At the r2SCAN+rVV10 level, CuBa (space group R-3m, #166) shows a D_calc of 4.79 g/cm³, an energy above the lowest-energy combination of other phases of -14 meV per atom, an E_coh per atom of 3.20 eV/atom and a D(EF) of 0.52 per eV per atom.